harmonic transition-state theory on rev-vdW-DF2 run on the reaction CCH2CH2C* + O* → CCH2CHC* + OH* on Ir(111) (remark: this method missed its lab check on barriers) finished: log10 of the site-normalized forward rate constant in s⁻¹ at unit coverages, 200 °C = -3.4, log10 of the site-normalized forward rate constant in s⁻¹ at unit coverages, 300 °C = -0.5, log10 of the site-normalized forward rate constant in s⁻¹ at unit coverages, 400 °C = 1.5, common logarithm of the rate constant of the back reaction in s⁻¹ per site, at 300 °C and unit coverages = 4.0
harmonic transition-state theory on RPBE//rev-vdW-DF2 run on the reaction CCHC(C)O* → CHC* + CCO* on Ru(10-11) finished: log10 of the forward rate constant in s⁻¹ at 200 °C = 5.4, log10 of the forward rate constant in s⁻¹ at 300 °C = 6.9, log10 of the forward rate constant in s⁻¹ at 400 °C = 7.9, common logarithm of the rate constant of the back reaction in s⁻¹ per site, at 300 °C and unit coverages = 2.0
harmonic transition-state theory on optB88-vdW//rev-vdW-DF2 run on Al(C₂H₅)Br* -> Al(C₂H₅)* + Br* on γ-TiAl(110) with Al termination (remark: the same calculation in rev-vdW-DF2 missed its lab check on barriers) finished: log10 of the forward rate constant in s⁻¹ at 200 °C = 11.2, log10 of the forward rate constant in s⁻¹ at 300 °C = 11.4, log10 of the forward rate constant in s⁻¹ at 400 °C = 11.6, common logarithm of the rate constant of the back reaction in s⁻¹ per site, at 300 °C and unit coverages = 12.1
harmonic transition-state theory on r²SCAN+rVV10//rev-vdW-DF2 run on reaction MoO2(acac)* → MoO(acac)* + O* on Mo(321), acac: acetylacetonate (remark: the same calculation in rev-vdW-DF2 missed its lab check on barriers) finished: log10 of the forward rate constant in s⁻¹ at 200 °C = 9.6, log10 of the forward rate constant in s⁻¹ at 300 °C = 10.2, log10 of the forward rate constant in s⁻¹ at 400 °C = 10.6, common logarithm of the rate constant of the back reaction in s⁻¹ per site, at 300 °C and unit coverages = 1.9
harmonic transition-state theory on r²SCAN+rVV10//rev-vdW-DF2 run on the reaction TaBr5* + AlI2* → TaBr4* + AlBrI2* on Al-terminated Al3Ta(110) (remark: the same calculation in rev-vdW-DF2 missed its lab check on barriers; close to its periodic image, so may depend on the cell's size) finished: log10 of the site-normalized forward rate constant in s⁻¹ at unit coverages, 200 °C = 10.7, log10 of the site-normalized forward rate constant in s⁻¹ at unit coverages, 300 °C = 11.0, log10 of the site-normalized forward rate constant in s⁻¹ at unit coverages, 400 °C = 11.2, common logarithm of the rate constant of the back reaction in s⁻¹ per site, at 300 °C and unit coverages = -1.0
harmonic transition-state theory on RPBE//rev-vdW-DF2 run on the reaction CH2CH(CH2)O* → CH2CHCH2* + O* on Rh(211) finished: log10 of the forward rate constant in s⁻¹ at 200 °C = 7.9, log10 of the forward rate constant in s⁻¹ at 300 °C = 8.8, log10 of the forward rate constant in s⁻¹ at 400 °C = 9.5, common logarithm of the rate constant of the back reaction in s⁻¹ per site, at 300 °C and unit coverages = -7.0
harmonic transition-state theory on optB88-vdW//rev-vdW-DF2 run on cleavage of hydrogen from surface-bound CNH, with CN and H both staying adsorbed, on NiSi₂(111) terminated by silicon (remark: the same calculation in rev-vdW-DF2 missed its lab check on barriers) finished: log10 of the forward rate constant in s⁻¹ at 200 °C = 8.7, log10 of the forward rate constant in s⁻¹ at 300 °C = 9.6, log10 of the forward rate constant in s⁻¹ at 400 °C = 10.3, common logarithm of the rate constant of the back reaction in s⁻¹ per site, at 300 °C and unit coverages = 3.5
harmonic transition-state theory on optB88-vdW//rev-vdW-DF2 run on decomposition of chemisorbed or physisorbed AlHF to surface-bound AlH and F on Al/Ni-terminated NiAl(110) (remark: the same calculation in rev-vdW-DF2 missed its lab check on barriers) finished: log10 of the forward rate constant in s⁻¹ at 200 °C = 5.5, log10 of the forward rate constant in s⁻¹ at 300 °C = 6.8, log10 of the forward rate constant in s⁻¹ at 400 °C = 7.7, common logarithm of the rate constant of the back reaction in s⁻¹ per site, at 300 °C and unit coverages = 12.7
harmonic transition-state theory on RPBE//rev-vdW-DF2 run on cleavage of hydrogen from surface-bound SiH₂F₂, with SiHF₂ and H both staying adsorbed, on NbSi₂(101̄2) terminated by silicon finished: log10 of the forward rate constant in s⁻¹ at 200 °C = 12.8, log10 of the forward rate constant in s⁻¹ at 300 °C = 12.9, log10 of the forward rate constant in s⁻¹ at 400 °C = 13.0, common logarithm of the rate constant of the back reaction in s⁻¹ per site, at 300 °C and unit coverages = 10.1, reactive sticking coefficient at 300 °C (log10) = -2.9
harmonic transition-state theory on RPBE//rev-vdW-DF2 run on SiCl₃* → SiCl₂* + Cl* on C49 TiSi₂(021) (Si-terminated, a < c < b setting) finished: log10 of the forward rate constant in s⁻¹ at 200 °C = 8.1, log10 of the forward rate constant in s⁻¹ at 300 °C = 8.9, log10 of the forward rate constant in s⁻¹ at 400 °C = 9.4, common logarithm of the rate constant of the back reaction in s⁻¹ per site, at 300 °C and unit coverages = 4.9
harmonic transition-state theory on rev-vdW-DF2 run on elementary step Al(N(CH₃)₂)(ads) → Al(ads) + N(CH₃)₂(ads) on the mixed Al/Rh-terminated RhAl(110) surface (remark: this method missed its lab check on barriers) finished: log10 of the forward rate constant in s⁻¹ at 200 °C = -0.5, log10 of the forward rate constant in s⁻¹ at 300 °C = 1.6, log10 of the forward rate constant in s⁻¹ at 400 °C = 3.0, common logarithm of the rate constant of the back reaction in s⁻¹ per site, at 300 °C and unit coverages = 9.9
harmonic transition-state theory on rev-vdW-DF2 run on decomposition of chemisorbed or physisorbed CH₃CH(CH₃)NCCH to surface-bound CH₃C(CH₃)NCCH and H on Co/Si-terminated CoSi(100) (remark: this method missed its lab check on barriers) finished: log10 of the forward rate constant in s⁻¹ at 200 °C = 3.3, log10 of the forward rate constant in s⁻¹ at 300 °C = 4.9, log10 of the forward rate constant in s⁻¹ at 400 °C = 6.1, common logarithm of the rate constant of the back reaction in s⁻¹ per site, at 300 °C and unit coverages = 9.4
harmonic transition-state theory on rev-vdW-DF2 run on surface reaction Al(C₂H₅)₃Cl* + TiCl₃* ⟶ Al(C₂H₅)₂Cl* + Ti(C₂H₅)Cl₃* on the Al-terminated Al₃Ti(110) slab (remark: this method missed its lab check on barriers) finished: log10 of the site-normalized forward rate constant in s⁻¹ at unit coverages, 200 °C = 8.2, log10 of the site-normalized forward rate constant in s⁻¹ at unit coverages, 300 °C = 8.8, log10 of the site-normalized forward rate constant in s⁻¹ at unit coverages, 400 °C = 9.2, common logarithm of the rate constant of the back reaction in s⁻¹ per site, at 300 °C and unit coverages = 4.2
harmonic transition-state theory on RPBE//rev-vdW-DF2 run on *MoI₄ → *MoI₃ + *I on t-MoSi₂(112) (tetragonal phase, Si-terminated) (remark: it probably has a faster way to split; no saddle, as the path falls straight to the products; further bonds break past the saddle) finished: log10 of the forward rate constant in s⁻¹ at 200 °C = 11.5, log10 of the forward rate constant in s⁻¹ at 300 °C = 11.6, log10 of the forward rate constant in s⁻¹ at 400 °C = 11.7, common logarithm of the rate constant of the back reaction in s⁻¹ per site, at 300 °C and unit coverages = -6.9, reactive sticking coefficient at 300 °C (log10) = 0.0
harmonic transition-state theory on optB88-vdW//rev-vdW-DF2 run on the reaction SiCl3N(CH3)2* → SiCl2N(CH3)2* + Cl* on Ni-terminated δ-Ni2Si(100) (axes b < a < c) (remark: the same calculation in rev-vdW-DF2 missed its lab check on barriers) finished: log10 of the forward rate constant in s⁻¹ at 200 °C = 8.4, log10 of the forward rate constant in s⁻¹ at 300 °C = 9.1, log10 of the forward rate constant in s⁻¹ at 400 °C = 9.6, common logarithm of the rate constant of the back reaction in s⁻¹ per site, at 300 °C and unit coverages = 0.4, reactive sticking coefficient at 300 °C (log10) = 0.0
harmonic transition-state theory on optB88-vdW//rev-vdW-DF2 run on the reaction Si3H8* → SiH3SiH2* + SiH3* on Si-terminated tetragonal WSi2(112) (remark: the same calculation in rev-vdW-DF2 missed its lab check on barriers) finished: log10 of the forward rate constant in s⁻¹ at 200 °C = 5.7, log10 of the forward rate constant in s⁻¹ at 300 °C = 6.8, log10 of the forward rate constant in s⁻¹ at 400 °C = 7.5, common logarithm of the rate constant of the back reaction in s⁻¹ per site, at 300 °C and unit coverages = -5.2, reactive sticking coefficient at 300 °C (log10) = -4.4